Calculated properties

r²SCAN run on Zn24InGa23O24N24 [Cm] finished: magnetization M = 0.00 μB/atom
r²SCAN+U run on F3 Fe1 Rb1 [Cmmm, No. 65] finished: magnetization M = 0.00 μB/atom; vs measured: F3 Fe1 Rb1 (phase not stated): saturation moment per atom = 0.103 μB (1.46 K, weak spontaneous moment)
r²SCAN run on Sc5 Si2 Te2 [Cmce, No. 64] finished: magnetization M = 0.22 μB/atom
r²SCAN+rVV10 run on CdAl4P4Se [Cm] finished: magnetization M = 0.00 μB/atom
r²SCAN run on Bi1 Pt1 S1 [P213, No. 198] finished: magnetization M = 0.00 μB/atom
r²SCANh run on Ca32 N32 Sn1 Ti7 [P1, No. 1] finished: magnetization M = 0.00 μB/atom
r²SCAN run on B4 Dy2 O9 [P-1, No. 2] (remark: 4f moments left out) finished: magnetization M = 0.00 μB/atom
r²SCAN+D4 run on niobium trisulfide-I [P-1, No. 2] finished: magnetization M = 0.00 μB/atom
HSE06+D3 run on zinc-blende gallium antimonide [F-43m, No. 216] finished: magnetization M = 0.00 μB/atom
r²SCAN run on Au1 Hf4 Pd1 [P4/mmm, No. 123] finished: magnetization M = 0.00 μB/atom
r²SCAN+rVV10 run on ordered Cs0.5Na2.5As [P3m1, No. 156] finished: magnetization M = 0.00 μB/atom
r²SCAN run on Cr23C6-type Fe23B6 finished: magnetization M = 1.98 μB/atom